Simulation summary

1. Rh₂Ga₂Ba₂F₃ (space group #129): r2SCAN bulk modulus B 74 GPa
2. Fe15Ni (space group R-3m): r2SCAN magnetization M 2.53 Bohr magnetons per atom
3. cesium strontium iodide (CsSrI₃) (space group #74), no spin: r2SCAN+U ΔEf -1.90 eV per atom
4. lead lutetium tantalate (Pb₂LuTaO₆) (space group #15): HSE06 computed electronic band gap 3.66 eV
5. Ag₂YLuSe₄ (space group #166): HSE06 computed electronic band gap 2.38 eV
6. NbIBr₃ (space group #2): HSE06 computed electronic band gap 1.29 eV
7. MoBiI₄Br₂ (space group #5): r2SCAN+rVV10 magnetization M 0.00 Bohr magnetons per atom
8. CdPb₂O₂Br₂ (space group #36): HSE06 computed electronic band gap 3.50 eV